Calculated properties

We ran r²SCAN on the (331) surface of Ra2Ge in Fm-3m and found that its E_surf is 0.39 J/m².
When the (031) surface of Co4Ir5 in Immm is calculated with r²SCAN, the E_surf is 2.34 J/m².
When ScInTe3(0001) in R3m is calculated with r²SCAN, the E_surf is 0.08 J/m².
We ran r²SCAN on SrGa2O4(10-11) in P6_3 and found that its E_surf is 1.10 J/m².
We ran r²SCAN+rVV10 on SmIO5(111) in C2/c and found that its E_surf is 1.17 J/m².
We ran r²SCAN on Nb5Sb4(120) in I4/m and found that its E_surf is 0.95 J/m².
We ran r²SCAN on ZnGa3ON3(1-20) in P1 and found that its E_surf is 1.54 J/m².
We ran r²SCAN on the (001) surface of K2AgAu in Cmcm and found that its E_surf is 0.31 J/m².
We ran r²SCAN on the (11-1) surface of beta-TaON in P21/c and found that its E_surf is 1.44 J/m².
We ran r²SCAN+rVV10 on Ge2Se3(011) in P2_1/c and found that its E_surf is 0.30 J/m².
We ran r²SCAN on La2Ni2Ag(151) in Cmmm (no spin) and found that its E_surf is 0.94 J/m².
We ran r²SCAN+rVV10 on K5ThF9(110) in Cmc2_1 and found that its E_surf is 0.47 J/m².
When Sb8S3(01-18) in R-3m is calculated with r²SCAN+rVV10 (remark: perhaps lowered by a distortion), the E_surf is 0.45 J/m².
When the (010) surface of CuHgInTe3 in Cc is calculated with r²SCAN+rVV10, the E_surf is 0.34 J/m².
We ran r²SCAN on Cu2ZnSiSe2S2(230) in Pmn2_1 and found that its E_surf is 0.37 J/m².
We ran r²SCAN on W3MnB4(001) in Pmm2 and found that its E_surf is 2.59 J/m².
We ran r²SCAN+D4 on BiS2(31-2) in C2/m and found that its E_surf is 0.42 J/m².
When LaN2(110) in C2/c is calculated with r²SCAN, the E_surf is 0.97 J/m².
We ran r²SCAN on the (112) surface of ScCu2 in I4/mmm and found that its E_surf is 1.54 J/m².
We ran r²SCAN on CuZn2AlS4(102) in I-4 and found that its E_surf is 0.62 J/m².
We ran r²SCAN+rVV10 on DyCuOSe(001) in P4/nmm and found that its E_surf is 0.98 J/m².
When LaCu3S3(11-26) in R-3 is calculated with r²SCAN, the E_surf is 0.49 J/m².
We ran r²SCAN+rVV10 on MgCd3S4(110) in P-43m and found that its E_surf is 0.63 J/m².
When PdSnF6(0001) in R-3 is calculated with r²SCAN, the E_surf is 0.61 J/m².
When the (101) surface of SrIr2GaSi in P4/nmm is calculated with r²SCAN, the E_surf is 1.38 J/m².
We ran r²SCAN on ScRu4Ga3(110) in Im-3m and found that its E_surf is 1.98 J/m².
When TaNb2B6(10-13) in P6/mmm is calculated with r²SCAN+rVV10, the E_surf is 2.10 J/m².
When Ag2InGaSe4(101) in I-4 is calculated with r²SCAN, the E_surf is 0.34 J/m².
When Sc2GaSn3(113) in Amm2 is calculated with r²SCAN, the E_surf is 0.86 J/m².
We ran r²SCAN on Zr4Cu3(105) in I4/mmm and found that its E_surf is 1.85 J/m².
When the (001) surface of Si2TeS in Pm is calculated with r²SCAN+rVV10, the E_surf is 0.26 J/m².
We ran r²SCAN on Sc2ZrN2(103) in Immm and found that its E_surf is 1.51 J/m².